Simulation summary

rutile TiO2 with 1 Sr for Ti and 2 Ta for Ti in 8 formula units, lowest arrangement found, stress-free, space group Cm, the ideal rutile cell's axes a ≤ b, single domain at 0 K and fixed strain by LDA (remark: the same calculation in r2SCAN+rVV10 missed its lab check; the cell is polar, so this may be a frozen ferroelectric's response; undoped rutile TiO2 comes out much too soft) → dielectric constant along c between fields of ±1 MV/cm 45.1, electric polarisation induced by a 1 MV/cm field in the less polarisable sense of the c axis 3.84 μC cm⁻², stored energy density U for a 1 MV/cm field in the less polarizable sense of the c axis 1.90 J/cm³, field-induced polarisation along c at 1 MV/cm, softer sense 3.97 μC cm⁻², c-axis energy storage density (ESD) at 1 MV/cm for the softer polarity 1.99 J/cm³
Si-N bond breaking in silicon nitride (modeled by the cluster SiF3-N(SiH3)2) by an aqueous F⁻/NH4⁺ etchant, associative route in 1 M pre-associated etchant with 3 extra explicit solvent waters by LC-ωPBE-D3(BJ)/SMD//B3LYP-D4 (remark: this method missed its lab check) → G(reactant complex) − G(separated reactants) at 25 °C 35.1 kJ/mol, Gibbs free energy of the first intermediate (adduct) relative to the separated reactants at 25 °C -30.7 kJ/mol, ΔG_TS2 relative to the free reactants (Si-O bond forming, T = 25 °C) -1.0 kJ/mol, relative Gibbs energy of the adduct INT2 (25 °C, separated reactants as zero) -6.2 kJ/mol, G(TS3, H transfer) − G(isolated reactants) at 25 °C 6.4 kJ/mol, Gibbs energy ΔG at 25 °C of the third intermediate (an adduct) referenced to infinitely separated reactants -3.7 kJ/mol
CoCl2(10-14), reaction Co* + 2 Cl* + HCOOH(g) → Co vacancy + CoCl(HCOO)(g) + HCl(g) at a top Co atom (originally bonded to 5 Cl), 1.49 nm² cell by ωB97M-V//r²SCAN+rVV10 (remark: r2SCAN+rVV10 missed its lab check on which materials etch) → net reaction energy per atom removed 3.28 eV
an isolated pair of neutral Na and K atoms, lowest electronic state found, relative to the separate atoms by scalar-relativistic MP2 (remark: not checked against measurements) → energy relative to the separated atoms at R = 0.4 Å 1007.8 eV, energy relative to the separated atoms at R = 0.45 Å 752.4 eV, energy relative to the separated atoms at R = 0.5 Å 555.3 eV, energy relative to the separated atoms at R = 0.6 Å 314.0 eV, energy relative to the separated atoms at R = 0.7 Å 190.6 eV, energy relative to the separated atoms at R = 0.8 Å 124.0 eV